Mg3Hg2Se3Te2 in Cm / GGA-PBEsol (remark: without LO-TO splitting) / highest zone-center phonon frequency: 290 cm-1